DFT results

Within RPBE on r²SCAN+rVV10 geometries, an MFM capacitor at V = 0 (film: Pca21 ZrO2 (001), both electrodes: W (110)) (8 cation planes thick, bcc W strained to fit the film, abrupt single-domain model, polarization counted from cubic fluorite, with 1 O removed for each outermost cation at its top interface, polarized away from the top interface) (remark: not checked against measurements) is found to have a change in the top electron barrier on going from the stoichiometric to the off-stoichiometric interface of -0.26 eV.

Within TASK on r²SCAN+rVV10 geometries, a shorted capacitor of polar (Pca21) Hf0.5Zr0.5O2 (111) between Ir(111) electrodes (6 cation planes thick, ordered alloy, fcc Ir strained to fit the film, abrupt single-domain model, polarization counted from cubic fluorite, with 1 O removed for each outermost cation at its top interface, polarized toward the top interface) (remark: not checked against measurements) is found to have a change in the top electron barrier on going from the stoichiometric to the off-stoichiometric interface of -1.14 eV.

a slab of Pca2_1 Hf0.5Zr0.5O2(111) in contact on both sides with the (111) surface of short-circuited rhodium electrodes (6 cation planes thick, ordered alloy, fcc Rh strained to fit the film, abrupt single-domain model, polarization counted from cubic fluorite, with 1/2 O removed and 1/2 F added for each outermost cation at its top interface, polarized toward the top interface) was studied in r²SCAN+rVV10 (remark: not checked against measurements), where its change in the top electron barrier on going from the stoichiometric to the off-stoichiometric interface equals -0.16 eV.

a shorted capacitor of polar (Pca21) Hf0.5Zr0.5O2 (001) between Ti-ended TiN(111) electrodes (8 cation planes thick, ordered alloy, rock-salt TiN strained to fit the film, abrupt single-domain model, polarization counted from cubic fluorite, with Sc in place of all the outermost cations and 1/2 O removed for each outermost cation at its top interface, polarized toward the top interface) was studied in LDA on r²SCAN+rVV10 geometries (remark: not checked against measurements; a band edge may be pinned at the Fermi level; electrons in the film probably pin an interface's barrier; the film became distorted at an interface; the reference film became distorted at an interface), where its change in the top electron barrier on going from the stoichiometric to the off-stoichiometric interface equals -0.01 eV.

a slab of Pca2_1 Hf0.5Zr0.5O2(111) in contact on both sides with the (111) surface of short-circuited platinum electrodes (6 cation planes thick, ordered alloy, fcc Pt strained to fit the film, abrupt single-domain model, polarization counted from cubic fluorite, with Ta in place of all the outermost cations and 1/2 O added for each outermost cation at its top interface, polarized toward the top interface) was studied in PBEsol on r²SCAN+rVV10 geometries (remark: not checked against measurements; an electrode reconstructed; an electrode reconstructed in the reference capacitor), where its change in the top electron barrier on going from the stoichiometric to the off-stoichiometric interface equals -0.34 eV.

an MFM capacitor at V = 0 (film: Pca21 Hf0.5Zr0.5O2 (001), both electrodes: W (110)) (8 cation planes thick, ordered alloy, bcc W strained to fit the film, abrupt single-domain model, polarization counted from cubic fluorite, with Ti in place of all the outermost cations at its top interface, polarized toward the top interface) was studied in LDA on r²SCAN+rVV10 geometries (remark: not checked against measurements), where its change in the top electron barrier on going from the stoichiometric to the off-stoichiometric interface equals 0.14 eV.

a shorted capacitor of polar (Pca21) Hf0.5Zr0.5O2 (111) between Ru(0001) electrodes (6 cation planes thick, ordered alloy, hcp Ru strained to fit the film, abrupt single-domain model, polarization counted from cubic fluorite, with Sn in place of all the outermost cations at its top interface, polarized away from the top interface) was studied in RPBE on r²SCAN+rVV10 geometries (remark: not checked against measurements; the film became distorted at an interface), where its change in the top electron barrier on going from the stoichiometric to the off-stoichiometric interface equals 0.64 eV.

an MFM capacitor at V = 0 (film: Pca21 Hf0.5Zr0.5O2 (001), both electrodes: Mo (110)) (8 cation planes thick, ordered alloy, bcc Mo strained to fit the film, abrupt single-domain model, polarization counted from cubic fluorite, with Sc in place of all the outermost cations and 1/2 O removed for each outermost cation at its top interface, polarized toward the top interface) was studied in LDA on r²SCAN+rVV10 geometries (remark: not checked against measurements; the film became distorted at an interface), where its change in the top electron barrier on going from the stoichiometric to the off-stoichiometric interface equals -0.62 eV.

Within PBEsol on r²SCAN+rVV10 geometries, a polar Pca2_1 ZrO2(001) slab between the Ti faces of two TiN(111) electrodes shorted together (8 cation planes thick, rock-salt TiN strained to fit the film, abrupt single-domain model, polarization counted from cubic fluorite, with 1/2 H added for each outermost cation at its top interface, polarized toward the top interface) (remark: not checked against measurements; a band edge is near the Fermi level in r2SCAN+rVV10, so carriers may spill into the film in the reference capacitor; electrons in the film probably pin an interface's barrier in the reference capacitor) is found to have a change in the top electron barrier on going from the stoichiometric to the off-stoichiometric interface of 0.26 eV.

Within r²SCAN+rVV10, a shorted capacitor of wurtzite Al0.67Sc0.33N (0001) between Ru(0001) electrodes (8 cation planes thick, ordered alloy with zigzag chains of the rarer cation, hcp Ru strained to fit the film, abrupt single-domain model, with 1/3 N added for each outermost cation at its top interface, polarized away from the top interface) (remark: not checked against measurements) is found to have a change in the top electron barrier on going from the stoichiometric to the off-stoichiometric interface of 0.55 eV.

Within PBEsol on r²SCAN+rVV10 geometries, a shorted MIM capacitor with a wurtzite Al0.67Sc0.33N(0001) dielectric and W(110) electrodes (8 cation planes thick, ordered alloy with zigzag chains of the rarer cation, bcc W strained to fit the film, abrupt single-domain model, with 1 N added for each outermost cation at its top interface, polarized away from the top interface) (remark: not checked against measurements; an electrode reconstructed) is found to have a change in the top electron barrier on going from the stoichiometric to the off-stoichiometric interface of 1.25 eV.

Within RPBE on r²SCAN+rVV10 geometries, a zero-bias junction of w-Al0.67Sc0.33N(0001) with Ti-terminated TiN(111) on both sides (8 cation planes thick, ordered alloy with zigzag chains of the rarer cation, rock-salt TiN strained to fit the film, abrupt single-domain model, with 1 N removed and 1 O added for each outermost cation at its top interface, polarized away from the top interface) (remark: not checked against measurements; the electrode is strained by up to 5.6%) is found to have a change in the top electron barrier on going from the stoichiometric to the off-stoichiometric interface of 0.30 eV.